Simulation summary

We ran DFT (PBEsol) on the orthorhombic Nb1 Si4 Ti1(1 1 0) surface in F222, No. 22 (8.3 Å film) and found that its D(E) averaged from about 0.2 eV below to about 0.2 eV above EF is 0.524 states/eV per atom.
We ran r2SCAN meta-GGA on the orthorhombic C2 Ru1(1 0 0) surface in Pmmn, No. 59 (6.4 Å film) and found that its D(E) averaged from about 0.2 eV below to about 0.2 eV above EF is 0.591 states/eV per atom.
When rhombohedral Bi2 I2 Mn1 P2 in R-3m, No. 166 is calculated with rev-vdW-DF2 (remark: doubtful), the D(E) averaged from about 0.2 eV below to about 0.2 eV above EF is 0.153 states/eV per atom and the spin polarisation of the electronic states near the Fermi level is -15.45 %.
When trigonal barium disilicide is calculated with r2SCAN meta-GGA, the D(E) averaged from about 0.2 eV below to about 0.2 eV above EF is 0.276 states/eV per atom.
When orthorhombic nickel monosilicide (NiSi) in Pmmn, No. 59 is calculated with DFT-LDA, the D(E) averaged from about 0.2 eV below to about 0.2 eV above EF is 0.279 states/eV per atom and the Fermi-surface average of vF is 5.861 10⁵ m/s.
We ran DFT (PBE) on the tetragonal Ca1 Co1 Fe1 P2(1 0 0) surface in I-4m2, No. 119 (7.6 Å film) (remark: doubtful) and found that its D(E) averaged from about 0.2 eV below to about 0.2 eV above EF is 0.955 states/eV per atom.
We ran DFT (PBE) on the cubic In3 La1(1 1 1) surface in Pm-3m, No. 221 (5.4 Å film) and found that its D(E) averaged from about 0.2 eV below to about 0.2 eV above EF is 0.541 states/eV per atom.
We ran DFT (PBEsol) on a (001) film of AgCuSn (about 13 Å thick, with Au for the outermost Sn) and found that its D(E) averaged from about 0.2 eV below to about 0.2 eV above EF is 0.397 states/eV per atom.
When the cubic Ga1 In1(1 1 0) surface in Pm-3m, No. 221 (12.5 Å film) is calculated with DFT (PBEsol) (remark: doubtful), the D(E) averaged from about 0.2 eV below to about 0.2 eV above EF is 0.510 states/eV per atom.
We ran DFT (PBEsol) on the (11-20) surface of PdNiSi4 in R-3m (3.9 Å film) and found that its D(E) averaged from about 0.2 eV below to about 0.2 eV above EF is 0.370 states/eV per atom.
When the (1 0 0) facet of tetragonal tetrapalladium sulfide (Pd4S) in P-421c, No. 114 (10.1 Å film) is calculated with DFT-LDA, the D(E) averaged from about 0.2 eV below to about 0.2 eV above EF is 0.851 states/eV per atom.
We ran DFT (PBEsol) on the NiAs-type IrSn(11-20) surface (8.1 Å film) (remark: doubtful) and found that its D(E) averaged from about 0.2 eV below to about 0.2 eV above EF is 0.664 states/eV per atom.
We ran DFT-LDA on a (0001) film of niobium disilicide (NbSi2) (about 13 Å thick, with Ta for the outermost Nb) and found that its D(E) averaged from about 0.2 eV below to about 0.2 eV above EF is 0.681 states/eV per atom.
When the rhombohedral Ba1 Cu2 Ga1(11-20) surface in R-3m, No. 166 (8.7 Å film) is calculated with DFT (PBEsol), the D(E) averaged from about 0.2 eV below to about 0.2 eV above EF is 0.710 states/eV per atom.
We ran PBE+D3(BJ) on trigonal Al2 Ca1 Pb1 Si1 in P3m1, No. 156 and found that its D(E) averaged from about 0.2 eV below to about 0.2 eV above EF is 0.255 states/eV per atom.
We ran WC on the α-zirconium monosilicide(0 0 1) surface (10.6 Å film) and found that its D(E) averaged from about 0.2 eV below to about 0.2 eV above EF is 0.703 states/eV per atom.
We ran DFT (PBE) on rhombohedral Al4 Cu1 Ru1 in R-3m, No. 166 and found that its D(E) averaged from about 0.2 eV below to about 0.2 eV above EF is 0.366 states/eV per atom.
We ran DFT (PBEsol) on the tetragonal lanthanum dicarbide(1 1 0) surface (11.0 Å film) and found that its D(E) averaged from about 0.2 eV below to about 0.2 eV above EF is 0.353 states/eV per atom.
When the tetragonal Ca3 Cl2 Cu2 O4(1 0 1) surface in I4/mmm, No. 139 (11.4 Å film) is calculated with DFT-LDA, the D(E) averaged from about 0.2 eV below to about 0.2 eV above EF is 0.228 states/eV per atom.
When the tetragonal Cu1 Ti2(1 0 0) surface in I4/mmm, No. 139 (5.8 Å film) is calculated with r2SCAN meta-GGA, the D(E) averaged from about 0.2 eV below to about 0.2 eV above EF is 1.124 states/eV per atom.
When the (110) surface of NiRu in P4/mmm (7.2 Å film) is calculated with r2SCAN meta-GGA, the D(E) averaged from about 0.2 eV below to about 0.2 eV above EF is 1.575 states/eV per atom.
When the monoclinic Ge2 Ni1 Pd1(0 1 0) surface in P21/m, No. 11 (7.1 Å film) is calculated with DFT (PBE), the D(E) averaged from about 0.2 eV below to about 0.2 eV above EF is 0.461 states/eV per atom.
When the orthorhombic Al3 Ni1 Ru2(1 0 0) surface in Cmmm, No. 65 (4.1 Å film) is calculated with DFT (PBEsol), the D(E) averaged from about 0.2 eV below to about 0.2 eV above EF is 0.966 states/eV per atom.
When a sheet of monoclinic Hf2 S1 Se2 Te1 in Cm, No. 8 (2 layers) is calculated with rev-vdW-DF2 (remark: doubtful: differences from other cells or methods may come from unequal k-meshes, smearings or other settings), the D(E) averaged from about 0.2 eV below to about 0.2 eV above EF is 0.098 states/eV per atom.